Computed values

crystal & case & method & remark & shortest Al-Al bond distance [Å] & largest bonded Al–Al distance [Å] & distance from surface Al to the bonded Cl atom of the adsorbate [Å] \\
\hline
adsorbate-free Al (111) facet & surface Al atom (bonded to 9 Al, and to Cl of the adsorbate; 0.2 Å above the adsorbate-free surface's top heavy atom) beside the adsorbed product of the step SiH2Cl* → SiH2* + Cl* (earlier: SiH2Cl2 dissociates at its bond to Cl), areal coverage of 0.91 per square nanometer & r2SCAN+rVV10 & the product may have lower forms & 2.78 & 3.01 & 2.21 \\